ordered Hf0.875Zr0.125O2 (11-3) (space group P-1, No. 2) by r2SCAN -> surface formation energy 1.24 J m⁻²
TiMoRe2 (space group Fm-3m, No. 225) by PBEsol -> theoretical band gap E_g 0.00 eV
Ca2Sn (space group Pnma, No. 62) by r2SCAN -> total magnetic moment per atom 0.00 μB/atom
GeSi4O2S4 (space group I-4m2) by r2SCAN -> mass density 2.28 g/cm³, energy above the lowest-energy combination of other phases 151 meV atom⁻¹, cohesive energy E_c 4.73 eV atom⁻¹
YBiAlTe3 (space group P-3m1) by r2SCAN+D4 -> mass density 5.61 g/cm³, energy above the lowest-energy combination of other phases 70 meV atom⁻¹
Ag2ZnSnS4 (space group Pc) by HSE06 -> theoretical smallest direct gap 1.77 eV
Rb2In2TeS3 (space group Fmm2, No. 42) by HSE06 -> theoretical smallest direct gap 2.91 eV
BP (space group R3m), temperature: 300 by Boltzmann equation in r2SCAN+rVV10 -> direction-averaged lattice thermal conductivity κ_L at 300 K from dispersion-corrected r2SCAN 386.7 W m⁻¹ K⁻¹, κ_lat along the lowest-conductivity axis (T = 300 K, BTE, r²SCAN) 325.78 W m⁻¹ K⁻¹, κ_L,max/κ_L,min at 300 K (r2SCAN, BTE) 1.28, mean relative spectral width of the phonon modes at 300 K from Boltzmann transport theory at the r²SCAN level 0.15 %, proportion of κ_L due to wave-like phonon tunnelling at 300 K (Boltzmann equation, r2SCAN) 0.04 %; vs lab value: BP (zincblende, F-43m): thermal conductivity = 4.6 W/(cm K)